r2SCAN ΔSCF on r2SCAN+rVV10 geometries run on bare TiN(100) surface, surface Ti atom (bonded to 5 N, and to C of the adsorbate; 0.1 Å above the adsorbate-free surface's top heavy atom) beside the adsorbed product of the step AlEt3 → AlEt2* + Et*, surface concentration Γ = 0.86 nm⁻² (remark: its lab check passed, but had no case like this; the product may have lower forms) finished: ΔBE(Ti 2p3/2) vs. the substrate peak = 0.35 eV, Ti 2p3/2 initial-state shift vs. the substrate line = 0.28 eV, final-state (screening) contribution to the Ti 2p3/2 binding energy shift from the substrate line = 0.07 eV
r2SCAN+rVV10 run on H/Si(110) at a coverage of one H on every top-layer Si atom, etch step (*Si)(*SiH)2Si(CH3) + H2O(g) → (*Si)(*SiH)Si(CH3)(OH) + *SiH2 (H2O breaking the Si-Si chain bond), in-plane cell area of 1.25 nm² finished: Si-O distance at the transition state (a bond that the reaction forms) = 1.89 Å, Si-H distance at the transition state (a bond that the reaction forms) = 1.67 Å, oxygen–hydrogen separation in the transition state for the bond that breaks = 1.43 Å, scissile Si–Si bond length in the transition-state geometry = 2.72 Å, lower-bound value of the transition structure's imaginary frequency = 888 cm^-1
PBEsol run on a-InGaZnO4 (6.9 OH/nm²), band of the O-H stretch of OH bonded to Ga and W (one mode per cell) at the reacting site after the step O-WF5* + H2O → O-WF4(OH)* + HF (earlier: WF6 binds at O-H and loses F as HF), simulation cell of 1.2 nm² (remark: one small patch, and a learned potential made the glass; the product may have lower forms) finished: average length of the stretching bonds = 0.974 Å
r2SCAN on r2SCAN+rVV10 geometries run on dimerized Ge(100) (2×1) with a monolayer of H, one on each dimer atom, F atom (in ClFH; bonded to Cl) of reacted ClF3 (split into ClF (on H) and 2 × F (on Ge)), surface concentration Γ = 0.78 nm⁻² (remark: other products may be lower; less sure, as electrons probably drifted into a level that the hole pulls down) finished: Bader charge of F with the core hole (hole charge included) = 0.05 e, extra electrons in the adsorbate's Bader volumes with the core hole relative to the ground state (overestimate of charge transfer) = 0.46
HSE06 ΔSCF on r2SCAN+rVV10 geometries run on OH-terminated amorphous HfO2 (6.7 OH nm⁻²), Hf atom (in C4H13HfN2O; bonded to 2 N and O, and to 2 O of the surface) of the adsorbed product of the step O-Hf(NMe2)3* + H2O → O-Hf(NMe2)2(OH)* + HNMe2 (earlier: Hf(NMe2)4 binds at O-H and loses NMe2 as HNMe2), surface concentration Γ = 0.84 nm⁻² (remark: not checked against measurements; one small patch, and a learned potential made the glass; the product may have lower forms; less sure for a transition metal in a compound) finished: Hf 4f7/2 chemical shift ΔE_B relative to Hf with 4 N nearest neighbours in Hf(NMe2)4 vapour = 0.11 eV
r2SCAN run on amorphous multicomponent oxide with In, Ga and Zn cations in a mole ratio of 2:1:3, O atom (bonded to 1 In and 3 Zn; 2.57 Å from the defect) at two interstitial H from a split H2 (charge 0; as one H on metal and a hydroxyl; the metals nearest to either H are Zn at 1.7 Å, Zn at 1.8 Å, Zn at 2.2 Å, In at 2.6 Å and In at 2.8 Å) (remark: not checked against measurements; a learned potential made the glass; with the core hole its sign may differ) finished: initial-state O 1s core-level shift (CLS) from the mean O binding energy in the defect-free film = 0.20 eV, defect-induced initial-state shift in the O 1s binding energy of the same atom = 0.10 eV
r2SCAN+rVV10 run on NH2/NH-terminated β-Si3N4(0001) (6.0 NH2 nm⁻², 6.0 NH nm⁻²), band of the rock of NH2 bonded to Si (5 modes per cell) at the reacting site before the step Ru(dmbd)(CO)3 → Ru(dmbd)(CO)2* + CO (dmbd = 2,3-dimethylbutadiene), simulation cell of 1.5 nm² (remark: such values missed their lab check in r2SCAN+rVV10) finished: intensity-weighted mean harmonic frequency = 879 cm^-1, harmonic wavenumber after deuteration (H → D) = 703 cm^-1
rev-vdW-DF2 run on α-cristobalite SiO2(101) with 4.9 single silanols per nm², band of the O-H stretch of hydrogen-bonded OH bonded to Si (the lower in wavenumber of 2 such; one mode per cell) at the reacting site after the step O-Ru(C5H5)(CO)2* + H2O → O-Ru(OH)(CO)2* + CpH (earlier: RuCpEt(CO)2 binds at O-H and loses Et as C2H6), 1.6 nm² cell (remark: the product may have lower forms) finished: average length of the stretching bonds = 1.028 Å